Simulation summary

r2SCAN gives Sr2ZnO3 [Pnma, no. 62] (+2% biaxial strain in the (100) plane, other dimensions held) a static k value of 14.8.